[r²SCAN+rVV10//rev-vdW-DF2] cyclo[CH(O)CH2CH2CHCHCH2CH2CH]* on Rh(100) (remark: the same calculation in rev-vdW-DF2 missed its lab check): formation energy (against H2O(g), CH4(g) and H2(g)) = 6.84 eV